MgGeP2 (Amm2) by HSE06 -> computed energy band gap 0.00 eV [observed: MgGeP2 (sphalerite, F-43m): band gap = 2.0 eV]